Computed values

r2SCAN+rVV10 predicts that hexagonal MgNiN (P-6m2) has a density of 3.98 g/cm³, an energy above competing phases of 139 meV/atom, a cohesive energy of 4.24 eV/atom and a states at Fermi level of 0.27 per eV per atom.
r²SCAN gives AcSbSe (P4/nmm) a density of 7.71 g/cm³, an energy above competing phases of -93 meV/atom, a cohesive energy of 4.62 eV/atom and a states at Fermi level of 0.09 per eV per atom.
r²SCAN predicts that tetragonal ZnGa2GeN4 (I-42m) has a density of 6.10 g/cm³ and a cohesive energy of 4.26 eV/atom.
GGA-PBEsol gives hexagonal ThNi4Zn (P-6m2) a density of 10.50 g/cm³ and a states at Fermi level of 0.54 per eV per atom.